DFT results

At the r²SCAN on rescaled PBEsol geometries level, cleavage fracture on a (0001) plane decorated with Ru_Co substitutional defects in Co (P6₃/mmc) (Ru coverage 4.78 atoms nm⁻² or 1 per 4 primitive 1×1 cells, no net cell charge, cleavage through a 1.98 Å interlayer gap) (remark: the same calculation in PBEsol missed its lab check) shows a change in relaxed work of separation per Ru atom (bulk-to-surface segregation energy, negative if embrittling) of -0.09 eV and a relative shift of the relaxed separation work from the pure-crystal value of -1.6 %.